Q: What does HSE give for a beryllium substitutional on aluminum paired with a beryllium substitutional on aluminum in wurtzite AlN [P63mc] (charge -1, spin 1/2, about Cs symmetry, nucleus: N with 1 Be at 1.73 Å and 3 Al at 1.88 to 1.90 Å, 3.29 Å from the atom with the most spin, mean of 2 alike)?
A: The spin-up minus spin-down p occupation in the atom's PAW sphere is 0.013 electrons.

Q: What does HSE give for a germanium substitutional on gallium paired with fluorine at an interstitial site in wurtzite GaN (charge +1, spin 1/2, about C1 symmetry, nucleus: N with 3 Ga at 1.89 to 1.95 Å and 1 F at 2.15 Å, with the most spin) (remark: this charge is never the stable one)?
A: The spin-up minus spin-down p occupation in the atom's PAW sphere is 0.542 electrons.

Q: What does HSE give for a sulfur substitutional on oxygen paired with a zirconium substitutional on silicon in α-quartz SiO2 [P3221] (charge -1, spin 1/2, about C1 symmetry, nucleus: O with 2 Si at 1.61 to 1.62 Å, 3.49 Å from the atom with the most spin)?
A: The spin-up minus spin-down p occupation in the atom's PAW sphere is 0.003 electrons.

Task: estimate the HSE result for a silicon substitutional on boron paired with hydrogen at an interstitial site in h-BN [P63/mmc] (at the measured lattice, charge +1, spin 1/2, about Cs symmetry, nucleus: N with 2 B at 1.43 to 1.44 Å and 1 Si at 1.69 Å, 1.69 Å from the atom with the most spin, mean of 2 alike) (remark: this charge is never the stable one).
Answer: spin-up minus spin-down p occupation in the atom's PAW sphere 0.036 electrons

Task: estimate the HSE result for W on Hf's site next to interstitial O in monoclinic HfO2 [P21/c] (charge +1, spin 1/2, about C1 symmetry, nucleus: O with 2 O at 2.03 to 2.25 Å and 3 Hf at 2.11 to 2.36 Å, part of the defect and with the most spin) (remark: this charge is never the stable one).
Answer: spin-up minus spin-down p occupation in the atom's PAW sphere 0.502 electrons

Task: estimate the HSE result for a manganese substitutional on hafnium in zircon-type HfSiO4 (charge -1, spin 2, about C2v symmetry, nucleus: O with 1 Si at 1.61 Å, 1 Hf at 2.07 Å and 1 Mn at 2.22 Å, 2.22 Å from the atom with the most spin, mean of 2 alike).
Answer: spin-up minus spin-down p occupation in the atom's PAW sphere 0.028 electrons

Q: What does HSE give for a calcium substitutional on aluminum paired with hydrogen at an interstitial site in alpha-Al2O3 (charge +2, spin 1, about C1 symmetry, nucleus: O with 3 Al at 1.87 to 1.97 Å, 1 O at 2.14 Å and 1 Ca at 2.16 Å, 5.79 Å from the atom with the most spin)?
A: The spin-up minus spin-down p occupation in the atom's PAW sphere is 0.390 electrons.

Task: estimate the HSE result for a cobalt substitutional on zirconium in monoclinic ZrO2 [P21/c] (charge +2, spin 5/2, about C1 symmetry, nucleus: O with 1 Co at 1.92 Å and 3 Zr at 2.21 to 2.40 Å, 1.92 Å from the atom with the most spin) (remark: a lower, rearranged state exists; the ground state is unsure).
Answer: spin-up minus spin-down p occupation in the atom's PAW sphere 0.046 electrons

Task: estimate the HSE result for an yttrium substitutional on hafnium in ZrHfO4 [Pc] (polar orthorhombic phase, Hf and Zr in alternate (001) planes, charge 0, spin 1/2, about C1 symmetry, nucleus: O with 1 Hf at 2.02 Å, 1 Zr at 2.14 Å and 1 Y at 2.43 Å, 2.36 Å from the atom with the most spin) (remark: a lower, rearranged state exists; the defect's images may have set the spin's place).
Answer: spin-up minus spin-down p occupation in the atom's PAW sphere 0.281 electrons

Task: estimate the HSE result for a calcium substitutional on gallium paired with an oxygen vacancy defect in beta-Ga2O3 (charge 0, spin 1/2, on the O site with 3 Ga at a mean 1.91 Å and the Ga site with 6 O at a mean 2.00 Å, about C1 symmetry, nucleus: O with 4 Ga at 1.86 to 2.07 Å, 1.86 Å from the atom with the most spin) (remark: this charge is never the stable one).
Answer: spin-up minus spin-down p occupation in the atom's PAW sphere 0.034 electrons

Task: estimate the HSE result for Ga on Ge's site next to Si on Ge's site in rutile GeO2 [P42/mnm] (charge +1, spin 1, about Cs symmetry, nucleus: O with 3 Ge at 1.89 to 1.90 Å, 2.64 Å from the atom with the most spin, mean of 2 alike).
Answer: spin-up minus spin-down p occupation in the atom's PAW sphere 0.026 electrons

Q: What does HSE give for a molybdenum substitutional on tin in rutile SnO2 [P42/mnm] (charge +1, spin 1/2, about D2h symmetry, nucleus: O with 1 Mo at 1.95 Å and 2 Sn at 2.15 Å, 1.95 Å from the atom with the most spin, mean of 2 alike)?
A: The spin-up minus spin-down p occupation in the atom's PAW sphere is -0.017 electrons.